DFT results

| compound | space group | functional | result |
|---|---|---|---|
| Sc₃Mg₃Zn₂ | No. 160 | r²SCAN | Fermi-level DOS projected onto Sc 3d orbitals (per eV per Sc atom) 1.23; Fermi-level DOS projected onto Zn 3d orbitals (per eV per Zn atom) 0.018 |
| LiHP₂O₆ | No. 15 | r²SCAN | effective electron mass at 9° to the c direction 0.51 m0; b-axis electron effective mass 0.60 m0; effective mass of electrons at an angle of 9° to the normal of the (100) plane 0.65 m0 |